Simulation summary

When a (021)-oriented orthorhombic VCu₃Te₂Se₂ surface [Cmm2, no. 35] (top layer 3 Cu, then Se, from the bulk band edges) is calculated with r²SCAN, the EA is 4.84 eV.
When the bismuth vacancy in rhombohedral BiSb₃Te₆ [R-3m, no. 166] is calculated with r²SCAN+rVV10 with HSE06 band edges, the charge-state transition level (0/−) referenced to the VBM is 0.00 eV, the charge-state transition level (0/−) under the CBM is 0.52 eV, the charge-state transition level (−/2−) referenced to the VBM is 0.00 eV, the charge-state transition level (−/2−) under the CBM is 0.52 eV, the charge-state transition level (2−/3−) referenced to the VBM is 0.01 eV and the charge-state transition level (2−/3−) under the CBM is 0.51 eV.
When a magnesium dopant on a gallium site neighboring a germanium dopant on a gallium site in hexagonal gallium mononitride is calculated with HSE, the total magnetization for charge state q = 0 is 0 Bohr magnetons.
When the (0001) surface of SmAuGe [P63mc] (ending in half a plane of Sm over Ge) is calculated with r²SCAN, the work function Φ is 2.27 eV.
When a random alloy of Sr2Mo0.25Fe0.75O4 [Immm] is calculated with r²SCAN+U, the mean atomic volume is 13.8 Å³/atom.
We ran r²SCAN+rVV10 on the (001) surface of SrBr2 [Pnma] (ending in half a plane of Br over Sr, half a plane of Br and 2 Br, from the bulk band edges) and found that its ionization potential (IP) is 8.15 eV.
We ran r²SCAN+rVV10 on a (101)-oriented monoclinic C₅H₆N₃NaO₇ surface [P2₁/m, no. 11] (top layer Na, then H₂N, from the bulk band edges) and found that its ionization potential (IP) is 6.51 eV.
When a (101)-oriented tetragonal PdAg₂F₆ surface [P4₂/mnm, no. 136] (top layer AgF, then F) is calculated with r²SCAN, the γ_surf is 0.33 J m⁻².